{"formula": "SF4", "sg": "No. 43", "xc": "BSE on r2SCAN", "linear dichroism at the S 1s absorption edge [Mb]": 1.57, "Bethe-Salpeter exciton binding energy Eb of the first S 1s absorption peak [eV]": 7.3}